Simulation summary

r2SCAN+rVV10 with HSE06 band edges gives Au(In) in ZB InP (remark: unreliable, as a larger cell changes the relaxation energy greatly) an average phonon energy for electron capture in charge state 0 of 24 meV.

r2SCAN+rVV10//rev-vdW-DF2 gives an adlayer of CH3CH(CH2)CH3 on Al-terminated γ-TiAl(110) (1.37 nm² of surface per periodic cell) (remark: not checked against measurements; the surface itself rearranges; at best metastable in rev-vdW-DF2; the slab's lower magnetic state isn't used) an adlayer formation energy per adsorbate at 5.8/nm², with gaseous CH4 and H2 as reference states of 3.19 eV.

LAK on r2SCAN geometries gives an In atom (bonded to 5 O; 3.55 Å from the defect) at an O vacancy (charge 0; the missing O was bonded to 1 In, 1 Ga and 2 Zn; nearest metals Ga at 1.5 Å, In at 1.9 Å, Zn at 2.2 Å, Zn at 2.5 Å and In at 3.5 Å) in a-InGaZnO4 (cooling rate 270 K/ps) (remark: such values missed their lab check, which had only other elements; a learned potential made the glass) a ¹¹⁵In NQCC (C_Q) of -115 MHz.

ωB97M-V//ωB97X-D3(BJ) gives electron-impact cracking of VH2 gas to VH⁺ + H + 2e⁻ (remark: not checked against measurements) a 0 K thermochemical threshold energy of 9.48 eV.

r2SCAN+rVV10 gives one Pd atom on free-standing monolayer 1T-SnS2 with one S vacancy in the upper face (at the transition state for passing through) a deformation energy of the sheet of 0.63 eV.

transition-state theory on HSE06-D3(BJ)//r2SCAN+rVV10 predicts that the reaction O-H* + HfCp(NMe2)3 → O-Hf(C5H5)(NMe2)2* + HNMe2 (HfCp(NMe2)3 = (cyclopentadienyl)tris(dimethylamido)hafnium) at a full inhibitor layer of butylphosphonic acid (bound by BuPO3H2 + OH* → PC4H10O3* + H2O; 3.4 per nm²) on amorphous SiO2 with 4.1 OH per nm² (1.45 nm² cell, gas at 10 Pa) (remark: not checked against measurements; from a constrained structure, not a true saddle; one patch of a glass that a learned potential made; the slab has a lower form; the true top may be higher; with estimated vibrations) has a log10 of the forward rate constant from the adsorbed state (s⁻¹) at 250 °C of -15.9.

r2SCAN with HSE06 band edges predicts that Si(i) in ferroelectric LiNbO3 (space group R3c, No. 161) (μ_i = μ_i(pure element) for every species) (remark: a lower state may be missing; the guest may have taken a host atom's site; not checked against measurements) has a formation energy (E_F = E_g/2) of -5.04 eV and a favored charge state for the Fermi level at the gap center of 4 e.

HSE06//r2SCAN+rVV10 gives hydroxylated bixbyite In2O3(111), with 3.4 bridging OH per nm², after replacing 2.3 OH per nm² by F (simulation cell with a 1.78 nm² cross-section parallel to the surface) a shift of the vacuum level from the unmodified surface, relative to the potential deep in the slab of 1.04 eV.

RPBE//rev-vdW-DF2 predicts that CHNH2* → CNH2* + H* on the Mo/N-terminated β-Mo2N(001) surface has a forward activation barrier from the adsorbed reactant of 0.24 eV.

binary-encounter-Bethe (BEB) theory on Hartree-Fock orbitals with an ωB97M-V threshold predicts that gaseous WO(NMe2)2 (name: bis(dimethylamido)oxotungsten) (remark: not checked against measurements; Hartree-Fock's electronic state may differ from DFT's) has a total electron impact ionisation cross-section at 50 eV of 20.1 Å², a total electron impact ionisation cross-section at 70 eV of 21.4 Å², a total electron impact ionisation cross-section at 100 eV of 21.1 Å², a total electron impact ionisation cross-section at 200 eV of 16.9 Å², a total electron impact ionisation cross-section at 500 eV of 10.1 Å² and a total electron impact ionisation cross-section at 1000 eV of 6.13 Å².

rev-vdW-DF2 gives SiCl2CH2CHCH2 adsorbed on the Ni/Si-terminated NiSi(111) surface (remark: this method missed its lab check) a formation energy (gas-phase reference states: CH4, SiH4, HCl, H2) of -1.01 eV.

LAK on r2SCAN geometries gives an In atom (bonded to 4 O and 1 H; to 5 O without the defect; 1.79 Å from the defect) at an O vacancy holding one H (charge -1; as H on metal; the missing O was bonded to 2 In and 2 Zn; nearest metals Zn at 1.9 Å, In at 1.9 Å, Zn at 2.3 Å, In at 2.6 Å and Zn at 3.7 Å) in amorphous In-Ga-Zn oxide (In:Ga:Zn = 2:1:3) (remark: such values missed their lab check, which had only other elements; a learned potential made the glass; it may ionize in a larger cell; metals trap two of the electrons, and in HSE06 such forms are almost never as stable as charge +1) a ¹¹⁵In NQCC (C_Q) of -251 MHz.

RPBE on r2SCAN geometries gives one impact of a neutral 35 eV Ar atom on fluorinated monoclinic HfO2(-111) surface with 18.3 F atoms per nm² (incident along the normal, aimed at a point 0.1 Å from the highest Hf atom, on a line that passes 0.54 Å from F 1.8 Å above the top and 0.10 Å from Hf at the top, slab at 0 K, at the moment of the greatest force on the projectile) (remark: not checked against measurements; one trajectory, not a mean) a potential energy relative to the slab at rest and the projectile at infinity of 12.59 eV.

LAK on r2SCAN geometries predicts that InAs (space group F-43m) doped with C to 1.1×10²¹ cm⁻³ (6.25% substitution of As) (ordered neutral dopants, r2SCAN+rVV10 lattice parameters of the pristine host, spin-orbit coupling neglected) (remark: not checked against measurements) has a depth of E_F below the valence-band edge for rigid undoped-host bands with the same hole count of 0.273 eV and a N(E_F) of the undoped host with rigid bands at the same hole concentration of 6.5e+21 per eV per cm³.

r2SCAN gives O interstitial in amorphous In-Ga-Zn-O (In:Ga:Zn = 3:2:1) (at a site where it rests at charge 0 as a peroxide ion, with O bonded to In at 2.11 Å, In at 2.34 Å, In at 2.56 Å, and O bonded to In at 2.17 Å, In at 2.26 Å, In at 2.31 Å, Fermi level at the conduction band minimum, against ½O2) (remark: a learned potential made the glass; not checked against measurements, and a related check on crystals missed; one site in one model) a ΔE_f (charge 0) of 0.97 eV.

HSE06 ΔSCF on r2SCAN geometries gives B on C's site next to B on C's site in C (space group Fd-3m) (charge 0, atom: C with 1 B at 1.53 Å and 3 C at 1.53 to 1.57 Å, 1.5 Å from the defect) (remark: such values missed their lab check) a binding-energy shift of the C 1s photoemission peak from its position in the defect-free material of -0.91 eV.

r2SCAN+rVV10 predicts that the removal of one surface atom as SiBr(g) on initially bare Si0.5Ge0.5(100), with buckled dimers (p(2×2)), after adsorbing 4.9 Br per nm² (simulation cell with a 1.23 nm² cross-section parallel to the surface) (remark: not checked against measurements; an upper bound; one random arrangement of the alloy) has a minimum removal energy over the sites sampled, any ligands coming from the surface of 4.95 eV.

harmonic transition-state theory on optB88-vdW//rev-vdW-DF2 gives AlH(CH3)2I* → AlH(CH3)2* + I* on the Al-terminated Al3Ta(110) surface (remark: the same calculation in rev-vdW-DF2 missed its lab check on barriers; the barrier may be too low, as DFT didn't follow the whole path) a 200 °C forward rate constant, log10(k/s⁻¹) of 5.7, a 300 °C forward rate constant, log10(k/s⁻¹) of 6.7, a 400 °C forward rate constant, log10(k/s⁻¹) of 7.5 and a base-10 logarithm of the per-site reverse rate constant in s⁻¹ at 300 °C and unit coverages of 5.6.

LAK on r2SCAN geometries predicts that a Ga atom (bonded to 5 O at 1.86 to 2.05 Å) in amorphous In-Ga-Zn oxide (In:Ga:Zn = 3:1:1) (defect-free, quenched sample 2) (remark: such values missed their lab check; a learned potential made the glass; the sign means little, as η is near 1) has a ⁷¹Ga quadrupole coupling C_Q (eQV_zz/h) of 7.6 MHz.

ωB97M-V/SMD//B3LYP-D4 predicts that the third intermediate in the aqueous cleavage of the Si-N bond of SiH(NH2)2-NHSiH3 (a cluster model of hydrogen-rich nitride or polysilazane) by HF with H3O⁺ (3 further explicit waters, etchant at 1 mol/L, its parts already together, associative path; at this point: adduct) has a Si-N WBO (bond to leaving group) of 0.44, an intrinsic atomic orbital partial charge on the central silicon atom of 1.57 e and an IAO charge on the leaving N of -0.94 e.

RPBE ΔSCF on r2SCAN+rVV10 geometries gives a Ru atom (bonded to 6 C, and to 3 W of the surface) of intact adsorbed RuCp2 on adsorbate-free W(110) (surface concentration Γ = 0.88 nm⁻²) (remark: its lab check passed, but had no case like this; partly dissociated, with a bond stretched by over 18%; its calibration, in a metal, may not carry over; less sure for a transition metal in a compound) an E_B(Ru 3d5/2) (E_F = 0, calibrated to one experimental line) of 279.99 eV.

HSE06 predicts that V_O near the Al2O3/Al0.25Ga0.75N(0001) interface (interface 1: amorphous Al2O3 on the (0001) Ga-terminated face of Al0.25Ga0.75N, site 0.8 Å into the Al2O3, bonded to 2 Al + 1 Ga) (remark: one site in one model; a nearby site is lower; a lower state of another sort isn't counted; a lower structure may be missing; this method missed its lab check) has an effective correlation energy U_eff at charge state +1 of -0.10 eV.

r2SCAN+rVV10 with HSE06 band edges gives Gd(In) in zinc-blende AsIn (space group F-43m, No. 216) (remark: this method missed its lab check) an only stable charge state of 0.00 e.

r2SCAN+rVV10 predicts that a substrate-free Hf0.5Zr0.5O2 film 6 cation layers thick, cut parallel to the (001) plane of the tetragonal P42/nmc crystal (indexed using lattice parameters 3.6, 3.6 and 5.2 Å, alternating planes of hafnium and zirconium, uptake of 2 H2O per 26 Å² cell on each face) (remark: not checked against measurements; it may have no barrier to the lower form; only metastable) has an average Bader charge per cation in cation layer 1 from each surface, both sides averaged of 2.66 e, an average Bader charge per cation in cation layer 2 from each surface, both sides averaged of 2.67 e and an average Bader charge per cation in cation layer 3 from each surface, both sides averaged of 2.67 e.